DFT results

crystal	symmetry	theory	shear modulus [GPa]	Young's modulus [GPa]
cubic PtSc$_{2}$Ge	No. 225	r2SCAN meta-GGA	31	85